Task: estimate the LAK result for ordered Hf<sub>0.25</sub>Ti<sub>0.75</sub>N (Cmmm, #65).
Answer: density of states within about 0.4 eV of the Fermi energy 0.391 states/eV per atom

Task: estimate the HSE06@PBE result for rock-salt PbSe(0 0 1) (Fm-3m, #225) (slab thickness = 18.3 Å).
Answer: electron affinity 3.59 eV
When PbSe (Fm-3m) is measured, the electron affinity is 4.2 eV.

Q: What does PBE0@PBE give for Cd<sub>3</sub>SeTe<sub>2</sub>(11-20) (P3m1, #156) (slab thickness = 9.2 Å)?
A: The calculated smallest direct gap is 2.649 eV.

Task: estimate the GGA-PBEsol result for As substituting for S (site 3 of 3) in a sheet of Hf4ZrS10 (10% As).
Answer: calculated widest DOS gap near the Fermi level E<sub>F</sub> 0.558 eV and calculated occupied-unoccupied gap 0.000 eV